* V2SiO5 [#70], temperature: 600: DFT-HSE06 share of the heat-carrying phonons' scattering that is by four-phonon collisions at 600 K by the Boltzmann equation in HSE06 10.9 %, free path beyond which half of the heat is carried at 600 K by the Boltzmann equation in HSE06 9.5 nm